Simulation summary

[r²SCAN+rVV10//rev-vdW-DF2] solid Ga(C5H13N3)H3 (C5H13N3 has SMILES CN(C)C(=N)N(C)C), molecular crystal, space group P21/c, 4 formula units per primitive cell (remark: the same calculation in rev-vdW-DF2 missed its lab check on differences between like compounds): static sublimation energy without vibrational contributions = 112.1 kJ/mol, heat of sublimation at 298 K (approximated as static energy − 2RT) = 107.2 kJ/mol
[ωB97M-V/C-PCM//B3LYP-D4 with no outer waters] ligand exchange reaction [Co(H₂O)₆]²⁺ + C₂H₃N → [Co(C₂H₃N)(H₂O)₅]²⁺ + H₂O in water, ligand, in any protonation state: acetonitrile (remark: the same calculation in ωB97M-V/SMD missed its lab check): log10 of the complex formation constant at 25 °C = -0.6
[DD-r²SCAN] Si (silicon), substitutional Sn atom neighboring a H interstitial, net spin 0 μB at charge +1 and 1 μB at charge 0, in a metastable form at charge 0 (remark: one charge is never the lowest (negative U)): ε(+/0) − Ev = 1.01 eV, Ec − ε(+/0) = 0.14 eV
[transition-state theory on optB88-vdW//r²SCAN+rVV10] bare Pt(111), reaction Hf(MeCp)2Me2 → Hf(MeCp)Me2* + MeCp* (Hf(MeCp)2Me2 = dimethylbis(methylcyclopentadienyl)hafnium), 1.07 nm² cell, gas at 10 Pa (remark: r2SCAN+rVV10 missed its lab check on sticking probabilities; a higher saddle may lie on the way; a lower, reacted state exists; crowded by its periodic images; its electronic state is in doubt; the saddle may be that of another motion): log10 of the site-normalized net reaction rate in s⁻¹ at 150 °C, with competing channels neglected = 4.1, log10 of the site-normalized net reaction rate in s⁻¹ at 250 °C, with competing channels neglected = 4.1, log10 of the site-normalized net reaction rate in s⁻¹ at 350 °C, with competing channels neglected = 4.0, log10 of the site-normalized net reaction rate in s⁻¹ at 450 °C, with competing channels neglected = 4.0